At the r²SCAN level, the WVO₄(110) surface [I4₁md, tetragonal] (7.1 Å film) shows a DOS within ~0.2 eV of E_F of 0.289 states/eV per atom.